First-principles data

At the LAK level, TiCa2SiO6 (space group P4/mmm, no. 123) (uniaxial strain ε = +0.5% along [110]) (remark: doubtful) shows an electron effective mass of 0.63 m_e.

According to GGA-PBEsol, Sn4S5Se3 (space group Cm, no. 8) ((001) biaxial strain, ε = -1%) has an electron effective mass of 0.36 m_e.